Computed values

| formula | space group | functional | VB1–VB2 splitting [eV] |
|---|---|---|---|
| trigonal Cs$_{3}$NaCr$_{2}$O$_{8}$ | P-3m1 | r2SCAN | 0.00 |
| CsSnIF2 | Pm | r2SCAN+rVV10 | 1.19 |
| rhombohedral Na$_{2}$AgNdI$_{6}$ | R3 | r2SCAN+rVV10 | 0.00 |
| orthorhombic carnegieite NaAlSiO$_{4}$ | - | r2SCAN | 0.00 |
| monoclinic RaHf(AsO$_{4}$)$_{2}$ | C2/m | r2SCAN | 0.01 |
| Ba2OSe | Cmc21 | r2SCAN+rVV10 | 0.00 |
| monoclinic Li$_{3}$ScI$_{6}$ | C2 | r2SCAN+rVV10 | 0.00 |
| monoclinic Fr$_{5}$H$_{3}$Br$_{2}$ | C2/m | r2SCAN+rVV10 | 0.18 |
| monoclinic CsAgYCl$_{5}$ | C2/c | r2SCAN+rVV10 | 0.10 |
| monoclinic LiGaAs$_{2}$O$_{7}$ | C2 | r2SCAN | 0.17 |
| hexagonal SrTiO$_{3}$ (strontium titanate) | P6$_{3}$/mmc | r2SCAN | 0.00 |
| C15H12N2OS | P-1 | r2SCAN+rVV10 | 0.07 |
| trigonal Zn$_{2}$GeF$_{6}$ | P-31m | r2SCAN | 1.64 |
| trigonal Ac$_{2}$TeSe$_{2}$ | P-3m1 | r2SCAN+rVV10 | 0.45 |
| cubic CsTlF$_{3}$ | Fm-3m | r2SCAN | 1.93 |
| monoclinic Ba$_{3}$P$_{14}$ | P2$_{1}$/c | r2SCAN | 0.00 |
| trigonal Ca$_{3}$Ga$_{3}$SbSi$_{2}$O$_{14}$ | P321 | r2SCAN | 0.00 |
| SrGaH4I | C2/m | r2SCAN | 0.28 |
| tetragonal BaAg$_{2}$SeS | I4cm | r2SCAN+rVV10 | 0.00 |
| tetragonal Rb$_{2}$PtI$_{2}$Br$_{4}$ | I4/mmm | r2SCAN+rVV10 | 0.00 |
| monoclinic C$_{13}$H$_{11}$Cl$_{2}$N$_{2}$Sb | P2$_{1}$/m | r2SCAN+rVV10 | 0.00 |
| monoclinic FrCuCl$_{4}$ | C2/c | r2SCAN+rVV10 | 0.00 |
| orthorhombic KOCN (potassium cyanate) | Ima2 | r2SCAN | 0.12 |
| rhombohedral Cs$_{4}$NdAc$_{3}$S$_{8}$ | R-3m | r2SCAN+rVV10 | 0.00 |